Computed values

When substitutional Se on the S site in ordered MgS$_{0.25}$Te$_{0.75}$ (Pmn2$_{1}$, #31) (1 in every 4 substituted) is calculated with DFT-PBEsol, the substitution energy is 0.4 eV.
When a 2D form of ordered GaTe$_{0.5}$Se$_{0.5}$ (C2/m, #12) (2L) is calculated with HSE12, the conduction band minimum below the vacuum level is 3.6 eV.
When Lu$_{2}$Si$_{2}$O$_{7}$ (lutetium pyrosilicate) (P4$_{3}$2$_{1}$2, #96) is calculated with DFT (r2SCAN), the ΔH$_{f}$ is -3.5 eV/atom.
When substitutional Br on the S site (site 1 of 3) in Cu$_{2}$CdSnS$_{4}$ (copper cadmium tin sulfide) (Pmn2$_{1}$, #31) (1 in every 16 substituted) is calculated with DFT (r2SCAN), the total magnetic moment per cell is 0.926 μ_B and the maximum spin magnetic moment on a single atom is 0.152 μ_B.
When substitutional Gd on the Cd site in zinc-blende cadmium telluride (1 in every 16 substituted) is calculated with PET-OMat-S+D3(BJ) (machine-learned potential), the substitution energy is -1.4 eV.
We ran hybrid DFT (HSE06) on Ba4Sr3Ca2 (C2/m) and found that its theoretical band gap E$_{g}$ is 0.0 eV.
When MnAl6 (Cmcm) is calculated with optB86b-vdW, the DOS within ~0.4 eV of E$_{F}$ is 0.341 states/eV per atom.
When substitutional Na on the Ta site (13-fold site) in SeTa$_{2}$ (P4/nmm, #129) (1 in every 16 substituted) is calculated with r2SCAN+rVV10, the substitution energy is 0.6 eV.
When P substituting for C (next to 3 Hf and 3 Ti) in HfWTi2C4 (R-3m) (1 in 16) is calculated with DFT (r2SCAN), the substitution energy is 1.2 eV.
We ran DFT (r2SCAN) on substitutional B on the C site (site 1 of 2) in CN$_{2}$Nb$_{2}$Ta (P3m1, #156) (1 in every 8 substituted) and found that its DOS within ~0.4 eV of E$_{F}$ is 0.311 states/eV per atom.
We ran r2SCAN+rVV10 on substitutional C on the O site (site 5 of 5) in Y$_{2}$GeO$_{5}$ (yttrium oxyorthogermanate) (C2/c, #15) (1 in every 20 substituted) and found that its total magnetic moment per cell is 2 μ_B and its maximum spin magnetic moment on a single atom is 1.043 μ_B.
When the In$_{3}$Pt$_{2}$Sr (110) surface (Cmcm, #63) (6.7 Å thick film) is calculated with PET-MAD-S 1.6 (machine-learned potential), the surface energy per unit area is 0.8 J/m^2.
When substitutional Te on the Se site in ordered GeS$_{1.5}$Se$_{0.5}$ (Cm, #8) (1 in every 6 substituted) is calculated with HSE06+D3(BJ), the theoretical widest band gap in the vicinity of the Fermi level is 2.394 eV and the theoretical E$_{LUMO}$ − E$_{HOMO}$ is 2.394 eV.
We ran DFT-PBEsol on the AlInTe$_{3}$ (010) surface (P2$_{1}$/c, #14) (12.2 Å thick film) and found that its conduction band minimum below the vacuum level is 4.7 eV.
We ran optB88-vdW on the AgAu$_{2}$Cu$_{2}$Pd$_{2}$ (001) surface (C2/m, #12) (5.9 Å thick film) (remark: doubtful: it includes the strain energy of another functional's geometry) and found that its surface energy per unit area is 1.5 J/m^2.
When a 2D form of Cl$_{2}$PtS$_{2}$ (C2/m, #12) (4L) is calculated with HSE06+D3, the conduction band minimum below the vacuum level is 6.0 eV.
We ran DFT (LDA) on substitutional Hf on the Ru site in B$_{3}$Ru$_{2}$ (P6$_{3}$/mmc, #194) (1 in every 16 substituted) and found that its DOS within ~0.4 eV of E$_{F}$ is 0.246 states/eV per atom.
When a neutral Bi-on-Mg antisite (site 2 of 2) in Mg2RhBiO6 (R3) (40-atom cell) is calculated with DFT-PBEsol, the DOS within ~0.4 eV of E$_{F}$ is 0.306 states/eV per atom.
We ran r2SCAN+rVV10 on Cl substituting for B (site 1 of 3) in Ta3W3B4 (Cm) (1 in 12) and found that its substitution energy is 5.6 eV.
We ran r2SCAN+D3(BJ) on substitutional Nb on the Mo site (next to 2 S, 3 Se and 1 Te) in Mo$_{4}$S$_{2}$Se$_{5}$Te (Pm, #6) (1 in every 16 substituted) and found that its a-axis lattice constant is 5.728 angstrom, its length of lattice vector b is 3.311 angstrom, its unit cell dimension c is 12.96 angstrom, its avg. dopant–NN distance (6 neighbors) is 2.559 angstrom and its lattice volume change on a per-atom basis is 0.025 %.
When the (11-20) surface of Al3B2As5 (R3m) (7.5 Å film) is calculated with DFT (r2SCAN), the theoretical band gap E$_{g}$ is 1.1 eV.
When substitutional Ga on the Mo site in molybdenum trioxide-II (1 in every 8 substituted) is calculated with DFT (LDA), the total magnetic moment per cell is 1 μ_B and the maximum spin magnetic moment on a single atom is 0.470 μ_B.
We ran rev-vdW-DF2 on neutral interstitial Ta in MoS$_{2}$Se$_{2}$Ta (P$\bar{6}$m2, #187) (vs. pure elements, 24 atoms/cell) and found that its defect formation enthalpy ΔH$_{f}$ is 0.4 eV.
We ran SevenNet-l3i5+D3(BJ) (machine-learned potential) on Al$_{2}$Ga$_{2}$NP$_{3}$ (P3m1, #156) (remark: without LO-TO splitting) and found that its highest Γ-point phonon frequency is 510 cm⁻¹.
We ran hybrid DFT (HSE06) on the (100) surface of La4In2O (I4/mmm) (7.3 Å film) and found that its DOS within ~0.2 eV of E$_{F}$ is 1.039 states/eV per atom.
When neutral interstitial Zn in Au$_{10}$SrZn$_{2}$ (P$\bar{1}$, #2) (26-site supercell) is calculated with hybrid DFT (HSE06), the DOS within ~0.4 eV of E$_{F}$ is 0.243 states/eV per atom.
We ran DFT (LDA) on the BiKSeTe (11$\bar{2}$0) surface (R3m, #160) (8.7 Å thick film) and found that its ionization potential is 4.7 eV.
We ran hybrid DFT (HSE06) on AsCs$_{2}$PS$_{6}$ (Imm2, #44) and found that its theoretical band gap E$_{g}$ is 2.7 eV.
When Ge$_{3}$La$_{2}$O$_{2}$Sc$_{4}$ (I4/mmm, #139) is calculated with HSE12s, the theoretical band gap E$_{g}$ is 0.0 eV.
When GeO$_{4}$V (I4$_{1}$md, #109) is calculated with TM (remark: doubtful), the electron effective mass is 2.71 mₑ.
When substitutional Pb on the In site (next to 6 Pd) in In$_{2}$Pd$_{3}$PtY$_{2}$ (P3m1, #156) (1 in every 8 substituted) is calculated with N12 (remark: doubtful: it includes the strain energy of another functional's geometry), the substitution energy is 0.5 eV.
When the BiCuF$_{2}$S (110) surface (Cmcm, #63) (7.3 Å thick film) is calculated with AM05, the ionization potential is 5.6 eV.